Relaxed structures from a DFT study of interstitial Na in Al4Sb3As (P-43m)

They can include metastable forms and reference structures, such as a clean host or a free molecule. Learned potentials proposed many of the starting structures, and made any amorphous part.

A periodic cell (Al24As6NaSb18, charge +1), relaxed in r2SCAN+rVV10:
49
Lattice="-6.0351 -6.0351 6.0351 -6.0351 6.0351 6.0351 -6.0351 0 -12.0703" pbc="T T T"
Al -7.478 1.432 -7.523
Sb -9.038 -3.03 -6.086
As -5.963 0.029 -6.114
Sb -9.033 2.991 -6.059
Al -10.684 -4.684 -4.695
Al -7.382 -1.389 -4.693
Al -10.613 1.426 -4.626
Al -4.556 1.435 -4.601
Sb -12.072 -3.028 -3.051
Sb -2.994 -0.032 -3.055
Na -9.016 -3.054 -3.037
Sb -15.057 -0.032 -3.038
Sb -9.03 0.001 -3.044
Sb -12.05 2.992 -3.049
Sb -6.013 2.995 -3.039
Al -4.55 -1.45 -1.452
Al -13.499 1.431 -1.484
Al -7.444 1.425 -1.461
Al -10.597 4.541 -1.476
Al -10.671 -1.393 -1.391
Sb -9.012 -3.036 0
As -12.091 0.029 0.027
As -6.003 -0.015 -0.023
Sb -9.023 2.991 -0.03
Al -13.499 -1.489 1.425
Al -7.435 -1.453 1.425
Al -10.577 1.435 1.436
Al -4.561 1.427 1.42
Al -7.459 4.541 1.434
Sb -6.01 -3.041 2.989
Sb -15.069 -0.046 2.993
Sb -9.023 -0.03 2.993
Sb -2.998 -0.029 2.985
Sb -12.015 3.01 3.001
Sb -6.013 2.976 2.991
Al -7.467 -4.608 4.541
Al -4.558 4.541 4.543
Al -10.573 -1.494 4.556
Al -4.582 -1.453 4.555
Al -13.401 1.342 4.65
Al -7.459 1.423 4.563
Sb -9.016 -3.054 6.011
As -6.016 -0.016 6.005
Sb -9.035 2.985 6.003
As -6.058 5.957 5.958
As -11.992 -0.077 6.058
Al -7.463 -1.454 7.433
Al -10.581 1.431 7.475
Al -7.479 4.544 7.459

A periodic cell (Al48As12NaSb36, charge +1), relaxed in r2SCAN+rVV10:
97
Lattice="6.0351 12.0703 6.0351 6.0351 6.0351 -12.0703 -6.0351 12.0703 -6.0351" pbc="T T T"
Sb 0.001 15.09 -15.086
Al 1.436 16.652 -13.503
Sb 3.015 9.059 -12.069
As 0.003 12.076 -12.07
Sb 3.018 15.089 -12.069
As -0.004 18.106 -12.066
Sb 3.023 21.127 -12.042
Al 4.577 10.639 -10.634
Al 1.447 13.521 -10.625
Al 4.582 16.642 -10.605
Al -1.452 16.656 -10.621
Al 1.438 19.546 -10.616
Al 4.602 22.71 -10.61
Sb 0 9.058 -9.053
Sb 6.01 9.059 -9.053
Sb -3.012 12.077 -9.057
Sb 3.015 12.076 -9.054
Sb 0.001 15.09 -9.057
Sb 3.027 18.116 -9.057
Sb 0.008 21.133 -9.055
Sb 3.013 6.041 -9.048
Sb 6.042 15.086 -9.046
Sb 6.039 21.131 -9.048
Sb 3.024 24.146 -9.046
Al 4.579 7.478 -7.47
Al 1.451 10.621 -7.488
Al -1.435 13.513 -7.491
Al 4.568 13.538 -7.488
Al 1.467 16.651 -7.504
Al 7.48 16.663 -7.476
Al 4.594 19.559 -7.479
Al 1.451 22.701 -7.479
Al 7.485 22.702 -7.479
Al 4.59 25.595 -7.476
Al 7.406 10.704 -7.401
Sb -3.019 15.094 -6.061
As 0.055 18.157 -6.085
Sb 3.017 3.022 -6.035
As 0.001 6.041 -6.032
Sb -3.013 9.056 -6.034
Sb 3.014 9.055 -6.033
As 0.005 12.07 -6.04
As 5.986 12.122 -5.981
Sb 3.014 15.098 -6.027
Sb 9.047 15.085 -6.038
As 6.038 18.111 -6.032
Sb 3.029 21.137 -6.042
Al -4.666 13.444 -4.665
Al -1.368 16.74 -4.667
Al 1.446 7.485 -4.587
Al -1.433 10.619 -4.599
Al 4.568 10.616 -4.569
Al 1.454 13.51 -4.598
Al 7.49 13.539 -4.56
Al 10.602 16.643 -4.573
Al 4.592 16.665 -4.586
Al 1.476 19.575 -4.581
Al 7.483 19.56 -4.585
Al 4.595 22.7 -4.588
Sb 0.002 3.024 -3.02
Sb -3.016 6.037 -3.017
Sb 3.018 6.039 -3.021
Sb 0.002 9.054 -3.018
Sb -3.018 12.046 -3.016
Sb 3.015 12.081 -3.01
Na -3.011 15.085 -3.012
Sb 0.03 15.095 -3.016
Sb 6.029 15.102 -3.008
Sb 3.025 18.11 -3.014
Sb -0.002 21.12 -3.024
Al 1.437 4.604 -1.458
Al -1.452 7.488 -1.452
Al 4.582 7.501 -1.467
Al 1.466 10.607 -1.454
Al 1.463 22.678 -1.469
Al -1.365 13.441 -1.368
Al 4.592 13.524 -1.442
Al 1.462 16.675 -1.433
Al 7.482 16.665 -1.439
Al -1.435 19.562 -1.435
Al 4.593 19.559 -1.445
As -0.003 6.041 -0.003
Sb 3.026 9.052 0.004
As 6.039 12.076 0.001
Sb 3.024 15.095 0.003
As 0.006 18.113 0.006
As 0.054 12.025 0.054
Al 1.437 7.493 1.435
Al 4.594 10.628 1.444
Al 7.485 13.524 1.447
Al 4.591 16.667 1.449
Al 1.471 13.534 1.47
Al 1.455 19.559 1.454
Sb 3.017 6.063 3.017
Sb 3.021 12.06 3.02
Al 4.572 13.533 4.571
As 5.988 12.021 5.987

A periodic cell (Al24As6NaSb18, charge +1), relaxed in HSE06:
49
Lattice="-6.0351 -6.0351 6.0351 -6.0351 6.0351 6.0351 -6.0351 0 -12.0703" pbc="T T T"
Al -7.482 1.434 -7.526
Sb -9.038 -3.03 -6.086
As -5.963 0.029 -6.114
Sb -9.033 2.991 -6.059
Al -10.681 -4.682 -4.691
Al -7.385 -1.392 -4.689
Al -10.61 1.429 -4.622
Al -4.552 1.438 -4.597
Sb -12.072 -3.028 -3.051
Sb -2.994 -0.031 -3.055
Na -9.016 -3.054 -3.037
Sb -15.057 -0.032 -3.038
Sb -9.03 0.002 -3.044
Sb -12.05 2.992 -3.049
Sb -6.013 2.995 -3.039
Al -4.547 -1.453 -1.456
Al -13.503 1.434 -1.488
Al -7.447 1.427 -1.464
Al -10.594 4.538 -1.48
Al -10.668 -1.397 -1.394
Sb -9.012 -3.036 0
As -12.091 0.028 0.027
As -6.003 -0.015 -0.023
Sb -9.023 2.991 -0.03
Al -13.503 -1.492 1.428
Al -7.438 -1.456 1.429
Al -10.573 1.437 1.44
Al -4.558 1.429 1.423
Al -7.462 4.538 1.438
Sb -6.01 -3.041 2.989
Sb -15.069 -0.046 2.993
Sb -9.023 -0.029 2.993
Sb -2.998 -0.028 2.985
Sb -12.015 3.01 3.001
Sb -6.013 2.976 2.992
Al -7.471 -4.605 4.538
Al -4.554 4.538 4.539
Al -10.57 -1.497 4.552
Al -4.579 -1.456 4.551
Al -13.404 1.345 4.646
Al -7.463 1.425 4.559
Sb -9.016 -3.054 6.011
As -6.016 -0.016 6.005
Sb -9.035 2.985 6.003
As -6.058 5.957 5.958
As -11.992 -0.077 6.058
Al -7.467 -1.457 7.437
Al -10.577 1.433 7.478
Al -7.483 4.541 7.463

A periodic cell (Al24As6NaSb18, net moment 1 μB), relaxed in HSE06:
49
Lattice="-6.0351 -6.0351 6.0351 -6.0351 6.0351 6.0351 -6.0351 0 -12.0703" pbc="T T T"
Sb -9.021 -0.027 -9.079
Al -7.47 1.459 -7.528
Sb -9.051 -3.026 -6.079
As -5.96 0.053 -6.116
Sb -9.033 2.991 -6.057
Al -10.688 -4.688 -4.702
Al -7.37 -1.406 -4.703
Al -10.602 1.425 -4.618
Al -4.549 1.463 -4.608
Sb -12.061 -3.029 -3.064
Sb -3.002 -0.028 -3.063
Sb -12.042 2.993 -3.053
Na -9.024 -3.047 -3.042
Sb -15.05 -0.028 -3.03
Sb -9.03 -0.011 -3.042
Sb -6.012 2.997 -3.036
Al -4.549 -1.448 -1.458
Al -7.45 1.425 -1.472
Al -13.505 1.463 -1.478
Al -10.593 4.541 -1.478
Al -10.684 -1.41 -1.38
Sb -9.001 -3.028 -0.008
As -5.999 -0.016 -0.025
As -12.097 0.054 0.03
Sb -9.02 2.991 -0.035
Al -13.497 -1.494 1.425
Al -7.433 -1.449 1.433
Al -4.556 1.413 1.427
Al -10.582 1.458 1.439
Al -7.462 4.534 1.448
Sb -6.012 -3.043 2.995
Sb -15.064 -0.039 2.992
Sb -9.03 -0.029 2.985
Sb -12.025 3.007 3.008
Sb -6.015 2.968 2.994
Al -7.472 -4.626 4.54
Al -4.581 -1.447 4.55
Al -4.555 4.533 4.53
Al -10.558 -1.498 4.561
Al -13.4 1.346 4.65
Al -7.469 1.412 4.56
As -6.062 5.931 5.949
Sb -9.012 -3.058 6.018
As -6.018 -0.016 6.005
Sb -9.047 2.98 6.004
As -11.987 -0.101 6.067
Al -7.467 -1.451 7.439
Al -10.581 1.413 7.482
Al -7.492 4.535 7.456

A periodic cell (Al24As6NaSb18, charge +1), relaxed in DD-RSH-CAM with forces of up to 0.11 eV/Å left:
49
Lattice="-6.0351 -6.0351 6.0351 -6.0351 6.0351 6.0351 -6.0351 0 -12.0703" pbc="T T T"
Al -7.481 1.433 -7.525
Sb -9.038 -3.03 -6.086
As -5.963 0.029 -6.114
Sb -9.033 2.991 -6.059
Al -10.681 -4.682 -4.692
Al -7.384 -1.392 -4.69
Al -10.61 1.428 -4.623
Al -4.553 1.437 -4.598
Sb -12.072 -3.028 -3.051
Sb -2.994 -0.031 -3.055
Na -9.016 -3.054 -3.037
Sb -15.057 -0.032 -3.038
Sb -9.03 0.002 -3.044
Sb -12.05 2.992 -3.049
Sb -6.013 2.995 -3.039
Al -4.548 -1.452 -1.455
Al -13.502 1.433 -1.487
Al -7.446 1.426 -1.464
Al -10.595 4.539 -1.479
Al -10.669 -1.396 -1.393
Sb -9.012 -3.036 0
As -12.091 0.028 0.027
As -6.003 -0.015 -0.023
Sb -9.023 2.991 -0.03
Al -13.502 -1.491 1.427
Al -7.437 -1.455 1.428
Al -10.574 1.436 1.439
Al -4.558 1.429 1.422
Al -7.462 4.539 1.437
Sb -6.01 -3.041 2.989
Sb -15.069 -0.046 2.993
Sb -9.023 -0.029 2.993
Sb -2.998 -0.028 2.985
Sb -12.015 3.01 3.001
Sb -6.013 2.976 2.992
Al -7.47 -4.606 4.538
Al -4.555 4.538 4.54
Al -10.57 -1.496 4.553
Al -4.58 -1.455 4.552
Al -13.403 1.344 4.647
Al -7.462 1.425 4.56
Sb -9.016 -3.054 6.011
As -6.016 -0.016 6.005
Sb -9.035 2.985 6.003
As -6.058 5.957 5.958
As -11.992 -0.077 6.058
Al -7.466 -1.457 7.436
Al -10.578 1.432 7.478
Al -7.482 4.542 7.462

A periodic cell (Al24As6NaSb18, net moment 1 μB), relaxed in DD-RSH-CAM:
49
Lattice="-6.0351 -6.0351 6.0351 -6.0351 6.0351 6.0351 -6.0351 0 -12.0703" pbc="T T T"
Sb -9.021 -0.027 -9.079
Al -7.469 1.458 -7.527
Sb -9.051 -3.026 -6.079
As -5.96 0.054 -6.116
Sb -9.033 2.991 -6.057
Al -10.689 -4.688 -4.703
Al -7.369 -1.405 -4.703
Al -10.603 1.424 -4.618
Al -4.55 1.462 -4.609
Sb -12.061 -3.029 -3.064
Sb -3.002 -0.028 -3.063
Sb -12.042 2.993 -3.053
Na -9.024 -3.047 -3.042
Sb -15.05 -0.028 -3.03
Sb -9.03 -0.012 -3.042
Sb -6.012 2.997 -3.036
Al -4.55 -1.447 -1.457
Al -7.449 1.424 -1.471
Al -13.504 1.462 -1.477
Al -10.594 4.542 -1.477
Al -10.685 -1.409 -1.38
Sb -9.001 -3.028 -0.008
As -5.999 -0.016 -0.025
As -12.097 0.054 0.03
Sb -9.02 2.991 -0.035
Al -13.496 -1.493 1.424
Al -7.432 -1.448 1.432
Al -4.557 1.412 1.427
Al -10.583 1.457 1.438
Al -7.461 4.535 1.447
Sb -6.012 -3.043 2.995
Sb -15.064 -0.039 2.992
Sb -9.03 -0.029 2.985
Sb -12.025 3.007 3.008
Sb -6.015 2.968 2.994
Al -7.471 -4.627 4.541
Al -4.556 4.534 4.531
Al -10.559 -1.498 4.562
Al -4.581 -1.446 4.551
Al -7.468 1.411 4.56
Al -13.399 1.345 4.65
As -6.062 5.931 5.949
Sb -9.012 -3.058 6.018
As -6.018 -0.016 6.005
Sb -9.047 2.98 6.004
As -11.987 -0.101 6.067
Al -7.466 -1.451 7.438
Al -10.582 1.412 7.481
Al -7.491 4.536 7.455
